| Formula | Space group | Case | Theory | Remark | Result |
|---|---|---|---|---|---|
| ZrSiC2 | P3m1, #156 | +2.4% uniaxial strain along [11-20], other dimensions held | r2SCAN | - | energy relative to the unstrained cell 6.156 meV/atom; uniaxial stress, positive in tension 6.077 GPa |
| β-cristobalite SiO2 | I-42d | +1% biaxial strain in the (001) plane | Vashishta (force field) | - | energy relative to the unstrained cell 0.361 meV/atom; mean in-plane stress, positive in tension 0.396 GPa |
| zincblende boron phosphide | F-43m, #216 | -1.5% uniaxial strain along [110], other dimensions held | PBEsol | - | energy relative to the unstrained cell 3.434 meV/atom; uniaxial stress, positive in tension -6.289 GPa |
| indium(III) phosphide | - | +2% biaxial strain in the (111) plane | Vashishta (force field) | - | energy relative to the unstrained cell 7.960 meV/atom; mean in-plane stress, positive in tension 2.453 GPa |
| ordered Ga0.5Al0.5As | P3m1, #156 | +3.6% uniaxial strain along [0001], other dimensions held | PET-OMAD-S (machine-learned potential) | - | energy relative to the unstrained cell 12.36 meV/atom; uniaxial stress, positive in tension 4.621 GPa |
| antifluorite sodium selenide | Fm-3m, #225 | +3% uniaxial strain along [001], other dimensions held | LDA | - | energy relative to the unstrained cell 2.677 meV/atom; uniaxial stress, positive in tension 1.480 GPa |
| rhombohedral potassium niobium oxide | - | +1% uniaxial strain along [0001] | PET-OMAD-S (machine-learned potential) | - | energy relative to the unstrained cell 0.787 meV/atom; uniaxial stress, positive in tension 1.931 GPa |
| 2H-silicon carbide | P6_3mc, #186 | -0.8% biaxial strain in the (0001) plane | GFN1-xTB (tight binding) | - | energy relative to the unstrained cell 2.251 meV/atom; mean in-plane stress, positive in tension -4.037 GPa |
| beta-magnesium silicide | - | +1.5% uniaxial strain along [001] | LAK | - | energy relative to the unstrained cell 1.851 meV/atom; uniaxial stress, positive in tension 1.888 GPa |
| α-zirconium | - | +2.4% uniaxial strain along [11-20], other dimensions held | PET-OMat-S (machine-learned potential) | - | energy relative to the unstrained cell 5.186 meV/atom; uniaxial stress, positive in tension 2.991 GPa |
| ordered Mg0.75Zn0.25O | P4/mmm, #123 | -2.4% biaxial strain in the (001) plane | PW91 | - | energy relative to the unstrained cell 11.10 meV/atom; mean in-plane stress, positive in tension -8.303 GPa |
| B2AsSb | R3m, #160 | +1.5% biaxial strain in the (11-20) plane | PET-MAD-S 1.6 (machine-learned potential) | - | energy relative to the unstrained cell 6.229 meV/atom; mean in-plane stress, positive in tension 4.094 GPa |
| lead metaantimonate | P-31m, #162 | +2% biaxial strain in the (0001) plane, other dimensions held | PET-MAD-S 1.6 (machine-learned potential) | - | energy relative to the unstrained cell 12.30 meV/atom; mean in-plane stress, positive in tension 6.381 GPa |
| rock-salt CaS | Fm-3m | -1.5% biaxial strain in the (001) plane | PET-OMAD-S+D3(BJ) (machine-learned potential) | - | energy relative to the unstrained cell 5.388 meV/atom; mean in-plane stress, positive in tension -2.817 GPa |
| ordered Sc0.5In0.5N | P4/mmm, #123 | +1.2% shear strain between [001] and [110] | r2SCAN | - | energy relative to the unstrained cell 0.813 meV/atom; shear stress 1.688 GPa |
| sodium nitrite | Imm2, #44 | +0.5% biaxial strain in the (010) plane | PBEsol | - | energy relative to the unstrained cell -0.052 meV/atom; mean in-plane stress, positive in tension 0.250 GPa |
| potassium tetrabromopalladate | P4/mmm, #123 | +1% uniaxial strain along [001] | SCAN | - | energy relative to the unstrained cell 0.138 meV/atom; uniaxial stress, positive in tension 0.177 GPa |
| magnesium germanium nitride | P3m1, #156 | -0.75% biaxial strain in the (0001) plane | SevenNet-l3i5 (machine-learned potential) | - | energy relative to the unstrained cell 1.356 meV/atom; mean in-plane stress, positive in tension -2.397 GPa |
| zinc(II) selenide | - | -2.4% uniaxial strain along [001] | r2SCAN | - | energy relative to the unstrained cell 2.128 meV/atom; uniaxial stress, positive in tension -1.196 GPa |
| AlBAs2 | P-4m2, #115 | +2% biaxial strain in the (001) plane | PET-OMAD-S (machine-learned potential) | - | energy relative to the unstrained cell 6.693 meV/atom; mean in-plane stress, positive in tension 2.885 GPa |
| rock-salt BaS | Fm-3m | -1% biaxial strain in the (001) plane | PET-OMAD-S (machine-learned potential) | - | energy relative to the unstrained cell 2.265 meV/atom; mean in-plane stress, positive in tension -1.168 GPa |
| L12 trinickel silicide | - | -0.8% uniaxial strain along [110] | PET-OMat-S (machine-learned potential) | - | energy relative to the unstrained cell 0.648 meV/atom; uniaxial stress, positive in tension -2.468 GPa |
| hcp metallic lithium | P6_3/mmc, #194 | -3% uniaxial strain along [0001] | PBE | doubtful: the k-mesh, or the interpolation on it, may be too coarse | energy relative to the unstrained cell 2.437 meV/atom; uniaxial stress, positive in tension -0.791 GPa |
| SrGaSnH | P3m1, #156 | -0.8% biaxial strain in the (0001) plane | PBE | - | energy relative to the unstrained cell 1.159 meV/atom; mean in-plane stress, positive in tension -0.979 GPa |